First-principles data

Compound & Symmetry & System & Method & Result \\
\hline
Ni$_{2}$FeO$_{4}$ & Fd$\bar{3}$m & - & DFT-r2SCAN & density of states N(E) averaged over approximately E$_{F}$ ± 0.4 eV 0.406 states/eV per atom; electron spin polarization in an energy window around E$_{F}$ 98.73 %; max. atomic spin moment m$_{s}$ 3.821 μB \\
Pt$_{2}$YLa$_{2}$ & P4/mbm & neutral Y-site vacancy, simulation box of 30 atoms & DFT-PBEsol & density of states N(E) averaged over approximately E$_{F}$ ± 0.4 eV 0.887 states/eV per atom \\
AuPd$_{14}$Sc & P4/mmm & neutral Pd-site vacancy (site 2 of 5), simulation box of 32 atoms & r2SCAN+SOC & density of states N(E) averaged over approximately E$_{F}$ ± 0.4 eV 1.205 states/eV per atom \\
AgIr$_{3}$La$_{2}$Sb$_{4}$ & P$\bar{4}$m2 & In atom occupying an Ir lattice site (4-fold site), substituted fraction x = 1/12 & DFT-PBEsol & density of states N(E) averaged over approximately E$_{F}$ ± 0.4 eV 0.402 states/eV per atom \\
Al$_{3}$Ni$_{2}$Co & P4/mmm & - & DFT-PBEsol & density of states N(E) averaged over approximately E$_{F}$ ± 0.4 eV 0.491 states/eV per atom; electron spin polarization in an energy window around E$_{F}$ 5.70 %; max. atomic spin moment m$_{s}$ 0.316 μB \\
MoNbS$_{4}$ & Pmmn & - & rev-vdW-DF2 & density of states N(E) averaged over approximately E$_{F}$ ± 0.4 eV 0.548 states/eV per atom \\
VCaRbI$_{6}$ & P312 & - & DFT-r2SCAN & density of states N(E) averaged over approximately E$_{F}$ ± 0.4 eV 0.419 states/eV per atom; electron spin polarization in an energy window around E$_{F}$ 93.63 %; max. atomic spin moment m$_{s}$ 2.080 μB \\
PbSc & Pnma & - & HSE12s & density of states N(E) averaged over approximately E$_{F}$ ± 0.4 eV 0.529 states/eV per atom \\